First-principles data

intermediate in the gas-phase formation of VHCl3 and Al(CH3)2Cl from VCl4 and AlH(CH3)2 via ligand exchange, doublet, with both the old and the new bonds by r²SCAN-D4//ωB97X-D3(BJ) (remark: not checked against measurements) => enthalpy at 298 K relative to the separated reactants -97.5 kJ/mol
reactant complex of the gas-phase ligand exchange Rh(Me-amd)(CO)2 + Zn(C2H5)2 → Rh(C2H5)(CO)2 + Zn(Me-amd)(C2H5), singlet; Me-amd: N,N'-dimethylacetamidinate by PW6B95-D3(BJ)//ωB97X-D3(BJ) (remark: not checked against measurements) => enthalpy at 298 K relative to the separated reactants -45.6 kJ/mol